First-principles data

1. Ra$_4$AcSbPo$_4$ (space group No. 139): r2SCAN+rVV10 ρ 7.37 g cm⁻³, cohesive energy 3.96 eV atom⁻¹
2. silver sulfide iodide (Ag$_3$SI) (space group No. 221): r2SCAN+rVV10 ρ 6.72 g cm⁻³, E$_{hull}$ (compound itself excluded from the hull) 69 meV per atom, cohesive energy 2.91 eV atom⁻¹; vs experiment: density 6.86 g/cm³ (β, single crystal, measured density)
3. ordered Rb$_{0.5}$Na$_{0.5}$BF$_4$ (space group No. 147): r²SCAN ρ 2.63 g cm⁻³, E$_{hull}$ (compound itself excluded from the hull) 8 meV per atom, cohesive energy 4.94 eV atom⁻¹
4. half-Heusler LiCdAs: r²SCAN ρ 5.22 g cm⁻³, E$_{hull}$ (compound itself excluded from the hull) -73 meV per atom, cohesive energy 2.43 eV atom⁻¹